Calculated properties

Cs2AuCuSe2 [C2/m]
functional: SG4
remark: doubtful
orientationally averaged effective hole mass (harmonic average): 0.453 m₀

Mg$_{2}$ZnN$_{2}$ [No. 12]
functional: r²SCAN+D3(BJ)-ATM
remark: doubtful
orientationally averaged effective hole mass (harmonic average): 1.578 m₀

Sr4BiSbO [Cmcm]
functional: PBEsol+D3(BJ)
orientationally averaged effective hole mass (harmonic average): 0.209 m₀

Zr3Ti2S10 [C2/m]
functional: rVV10
orientationally averaged effective hole mass (harmonic average): 0.669 m₀